Calculated properties

compound	space group	case	theory	result
orthorhombic Hf3GeO8	Cmmm	-	HSE06	calculated VBM–CBM gap 2.8 eV
hexagonal tantalum tungsten molybdenum carbide TaWMo2C4	P-6m2	-	PBEsol	cell parameter a 3.607 Å; c lattice constant 8.588 Å; crystal density 10.38 g cm⁻³; average nearest-neighbour interatomic distance 2.083 Å
gallium selenide	-	ultrathin sheet, uniaxially strained by +1.6% along a shortest lattice vector, transverse dimensions unchanged	PBEsol	EA 3.9 eV
TiSi3O8	Fmm2	-	PBEsol	ΔEf -2.9 eV/atom